First-principles data

crystal; symmetry; theory; remark; result
CaI2; P-3m1; r2SCAN+rVV10; -; magnetic moment per atom 0.00 Bohr magnetons per atom
monoclinic yttrium disilicate (110) deposited on trigonal hafnium diselenide (0001); -; r2SCAN+rVV10; -; "separation work 0.362 J m⁻²; closest atomic contact across the interface 2.90 Å; interface dipole potential step ΔV 0.501 eV"
orthorhombic perovskite barium titanate (010) deposited on cubic silicon(110), fit 3; -; r2SCAN+rVV10; -; "separation work 1.87 J m⁻²; closest atomic contact across the interface 1.70 Å; interface dipole potential step ΔV -1.39 eV"
CrB-type tantalum monoboride (001) deposited on hexagonal technetium(10-10); -; r2SCAN+rVV10; -; "separation work 5.94 J m⁻²; closest atomic contact across the interface 2.04 Å; contact potential difference V_CPD -0.893 eV"
P43212 ZnP2(001) on Fm-3m MgS(100); -; r2SCAN+rVV10; -; "separation work 0.491 J m⁻²; closest atomic contact across the interface 2.69 Å; interface dipole potential step ΔV 0.443 eV"
cubic lanthanum oxide (110)/rhombohedral KTbS₂(10-11); -; r2SCAN+rVV10 with HSE06 band edges; 4f levels left out; "valence band offset Ev(La₂O₃) − Ev(KTbS₂) -1.65 eV; conduction band offset Ec(La₂O₃) − Ec(KTbS₂) 0.116 eV"
lithium/InGaP₂(110) stack; -; r2SCAN with HSE06 band edges; "this method failed a lab check: a barrier's change between two contacts on one III–V crystal; this method failed a lab check: a barrier's change between two nitrides or other such compounds on Si or Ge"; "n-SBH -0.157 eV; p-SBH 1.89 eV"
I41/a CaWO4(001) on F-43m BN(100); -; r2SCAN+rVV10; -; "separation work 2.78 J m⁻²; closest atomic contact across the interface 1.56 Å; interface dipole potential step ΔV -2.97 eV"